DFT results

[rev-vdW-DF2] Ge2Y2Te5 (P-3m1): volume per atom = 30.9 Å3/atom